Calculated properties

DFT (PBE) gives Pb4S3Se (R-3m) a unit cell dimension a of 4.284 Å, a c lattice constant of 41.98 Å, a density of 7.494 g/cc, a mean nearest-neighbour (NN) spacing of 3.020 Å and a minimum nearest-neighbour distance of 3.009 Å.